Calculated properties

W_3 on bare wz-ZnO(10$\bar{1}$0), best structure from the search, no reaction with the substrate by rev-vdW-DF2 (remark: the same calculation in r2SCAN+rVV10 missed its lab check; rests on an intact structure that is metastable against reacting with the surface) → average adatom–adatom binding energy per atom of the cluster, isolated-adatom reference (positive = attractive) 2.52 eV, energy to remove one atom from the cluster as an isolated adatom 3.43 eV, energy per metal atom referenced to the bulk phase of the metal 3.23 eV, cohesive energy per atom of the adsorbed cluster, including its bonding to the surface, vs. free atoms (positive = bound) 5.50 eV
reaction (Cp)* → CHCHCHCHCH* on Ni/Si-terminated NiSi(111) by optB88-vdW//rev-vdW-DF2 (remark: not checked against measurements) → reaction energy E$_{rxn}$, non-interacting separate adsorbates 0.39 eV
3C-SiC (F-43m), W on C's site, charge +2, W relaxed off the site, no free-carrier scattering, 1e20 defects/cm³ by r²SCAN + T-matrix and Boltzmann transport (remark: this method missed its lab check on dopants that give free carriers; the defect's scattering is probably a little low; may not be converged in the phonon mesh) → suppression of the phonon thermal conductivity at 300 K 74 %, additional thermal resistivity at 300 K 5.6 m K/kW
IGZO (P2/m), hydrogen–oxygen complex (H$_{\mathrm{i}}$–O$_{\mathrm{i}}$), Ga and Zn ordered in rows, charge 0, spin 1/2, about C1 symmetry, nucleus: Ga with 5 O at 1.84 to 2.17 Å, 3.58 Å from the atom with the most spin by PBEsol on HSE06 geometries (remark: this charge is never the stable one; the isotropic part lacks core polarization) → A$_{iso}$(⁶⁹Ga) -15.0 MHz, Ga-69 dipolar hyperfine constant A$_{dip}$ (A∥ = A$_{iso}$ + 2A_dip) 2.52 MHz